Simulation summary

We ran DFT-r2SCAN on a neutral vacancy on the iron sublattice in Fe₂Y₃B₂N₃ (I4/mmm) (pure-element reservoirs, 50-atom supercell) and found that its E_form is 2.33 eV. When a neutral vacancy on the titanium sublattice (site 1 of 2) in Ti₃Cu₂O₈ (C2/m) (pure-element reservoirs, 26-atom supercell) is calculated with DFT-HSE06 (remark: not the ground state; doubtful: it includes the strain energy of another functional's geometry), the E_form is 15.40 eV. When neutral tungsten on the niobium site in WNb₂TaSe₈ (Imm2) (pure-element reservoirs, 24-atom supercell) is calculated with PET-OMat-S (machine-learned potential) (remark: doubtful: it includes the strain energy of another functional's geometry), the E_form is 0.84 eV. We ran DFT-r2SCAN on neutral manganese on the indium site (site 2 of 2) in In₃Pt₁₂Mn (P4/mmm) (pure-element reservoirs, 32-atom supercell) (remark: doubtful: it includes the strain energy of another functional's geometry) and found that its E_form is -0.38 eV. When neutral gallium on the aluminum site in AlGa₃Se₂S₂ (P3m1) (pure-element reservoirs, 32-atom supercell) is calculated with DFT (LDA) (remark: doubtful: it includes the strain energy of another functional's geometry), the E_form is 0.48 eV. When a neutral Rb vacancy (site 3 of 3) in FrRb3Se2 (P-4m2) (24-atom cell, from the pure elements) is calculated with DFT-r2SCAN, the E_form is 2.84 eV. When a neutral vacancy on the chlorine sublattice in AgCsBr₂Cl (I4/mmm) (pure-element reservoirs, 30-atom supercell) is calculated with DFT (LDA) (remark: doubtful), the E_form is 1.38 eV. When a neutral Cu-on-Sn antisite in Ag2CuSn (P4/mmm) (32-atom cell, from the pure elements) is calculated with rVV10 (remark: doubtful: it includes the strain energy of another functional's geometry), the E_form is -0.24 eV. When a neutral potassium self-interstitial in KICl₂ (C2/c) (pure-element reservoirs, 32-atom supercell) is calculated with MACE-MPA-0+D3(BJ) (machine-learned potential), the E_form is -2.95 eV. When a neutral Ti-on-Nb antisite in K3TiNb2O9 (P-3m1) (30-atom cell, from the pure elements) is calculated with DFT-HSE06 (remark: doubtful: it includes the strain energy of another functional's geometry), the E_form is 2.14 eV. We ran DFT-HSE06 on a neutral Ge-on-Ni antisite (11-fold site) in HfNi3Ge2 (P63/mmc) (36-atom cell, from the pure elements) (remark: doubtful: it includes the strain energy of another functional's geometry) and found that its E_form is 1.45 eV. We ran mBEEF on a neutral vacancy on the platinum sublattice (4-fold site) in Pt₃MnY₂Si₄ (P4̄m2) (pure-element reservoirs, 30-atom supercell) (remark: doubtful: it includes the strain energy of another functional's geometry) and found that its E_form is 1.76 eV. When a neutral Sb-on-Ag antisite in Fr3K2AgSb2 (R-3m) (32-atom cell, from the pure elements) is calculated with DFT-r2SCAN, the E_form is 0.89 eV. We ran N12 on a neutral sulfur self-interstitial in Zn₅MgS₅Se (Cm) (pure-element reservoirs, 36-atom supercell) (remark: doubtful: it includes the strain energy of another functional's geometry) and found that its E_form is 1.83 eV. We ran DFT-HSE06 on a neutral Li interstitial in Sn2Ge3 (C2/m) (30-atom cell, Ge-rich) (remark: doubtful: it includes the strain energy of another functional's geometry) and found that its E_form is 0.20 eV. We ran DFT-HSE06 on a neutral Te vacancy (5-fold site) in PuTe2 (P4/nmm) (24-atom cell, Te-rich) (remark: doubtful: it includes the strain energy of another functional's geometry) and found that its E_form is 3.19 eV. We ran PET-MAD-S 1.6 (machine-learned potential) on a neutral As interstitial in In2Ga4As5Sb (C2) (24-atom cell, from the pure elements) and found that its E_form is 2.62 eV. We ran rev-vdW-DF2 on a neutral vacancy on the hafnium sublattice (site 2 of 3) in Nb₄Hf₃C₂N₅ (Cm) (pure-element reservoirs, 42-atom supercell) (remark: doubtful: it includes the strain energy of another functional's geometry) and found that its E_form is 3.73 eV. We ran r2SCAN+D3(BJ) on a neutral hydrogen interstitial defect in TiTe₂ (P6₃mc) (supercell size: 24 atoms, chemical potential limit: Te-rich) and found that its E_form is 0.94 eV. When neutral manganese on the strontium site in MnCaSrO₄ (I4mm) (pure-element reservoirs, 28-atom supercell) is calculated with DFT-PBEsol, the E_form is 4.66 eV. We ran r2SCAN+SOC on a neutral vacancy on the hafnium sublattice in Mo₂TiHfN₄ (C2/m) (pure-element reservoirs, 32-atom supercell) (remark: doubtful: it includes the strain energy of another functional's geometry) and found that its E_form is 2.56 eV. When a neutral vacancy on the yttrium sublattice (site 2 of 2) in Al₃In₃Y₂N₈ (P4̄) (pure-element reservoirs, 32-atom supercell) is calculated with DFT (LDA) (remark: doubtful: it includes the strain energy of another functional's geometry), the E_form is 9.52 eV. When a neutral Fe-on-Al antisite in Ti2FeIr2PdAl2 (P-4m2) (32-atom cell, from the pure elements) is calculated with r2SCAN+rVV10 (remark: doubtful: it includes the strain energy of another functional's geometry), the E_form is 1.72 eV. When neutral copper on the yttrium site in ZnCuY₂As₂O₂ (P4̄m2) (pure-element reservoirs, 32-atom supercell) is calculated with DFT-PBEsol, the E_form is 7.49 eV.